Simulation summary

Formula & Space group & Case & Functional & Remark & Theoretical E$_{opt}$ (lowest bright exciton, QP gap from G0W0) [eV] \\
\hline
glaserite-type Mo$_2$NaCs$_3$O$_8$ & - & gap: G0W0 & the Bethe-Salpeter equation (on r2SCAN's bands, from G0W0's gap) & - & 4.92 \\
NdCs$_2$IO$_6$ & Fm$\bar{3}$m & gap: G0W0 & the Bethe-Salpeter equation (on r2SCAN's bands, from G0W0's gap) & 4f levels left out & 4.34 \\
AlH2SI3 & P21 & gap: G0W0 & the Bethe-Salpeter equation (on r2SCAN's bands, from G0W0's gap) & - & 5.04 \\
(C$_2$H$_6$)(CH$_4$)(HCl)$_2$(PCl$_2$F) & P1 & - & the Bethe-Salpeter equation (on r2SCAN's bands, from G0W0's gap) & - & 5.77 \\
InPCl$_8$ & I$\bar{4}$ & gap: G0W0 & the Bethe-Salpeter equation (on r2SCAN's bands, from G0W0's gap) & - & 5.67 \\
WBa$_3$O$_6$ & Fm$\bar{3}$m & - & the Bethe-Salpeter equation (on r2SCAN's bands, from G0W0's gap) & - & 3.95 \\
BaTeF6 & P-1 & gap: G0W0 & the Bethe-Salpeter equation (on r2SCAN's bands, from G0W0's gap) & - & 6.10 \\
LiSbO$_2$ & P2$_1$/c & gap: G0W0 & the Bethe-Salpeter equation (on r2SCAN's bands, from G0W0's gap) & - & 4.19 \\
TaDy$_2$LiO$_6$ & P2$_1$/c & gap: G0W0 & the Bethe-Salpeter equation (on r2SCAN's bands, from G0W0's gap) & 4f levels left out & 5.49 \\
Na3Mg3Sc3TeSe8 & Cm & gap: G0W0 & the Bethe-Salpeter equation (on r2SCAN's bands, from G0W0's gap) & - & 3.16 \\
Sb$_2$O$_6$S & C2/c & gap: G0W0 & the Bethe-Salpeter equation (on r2SCAN's bands, from G0W0's gap) & - & 4.71 \\
tetragonal BaO$_2$ & - & - & the Bethe-Salpeter equation (on r2SCAN's bands, from G0W0's gap) & - & 4.13 \\
BaTe2O6 & Cmcm & gap: G0W0 & the Bethe-Salpeter equation (on r2SCAN's bands, from G0W0's gap) & - & 4.01 \\
SrO$_2$ & P3$_1$21 & gap: G0W0 & the Bethe-Salpeter equation (on r2SCAN's bands, from G0W0's gap) & - & 4.09 \\
ZnRbBrCl$_2$ & Pnma & gap: G0W0 & the Bethe-Salpeter equation (on r2SCAN's bands, from G0W0's gap) & - & 5.71 \\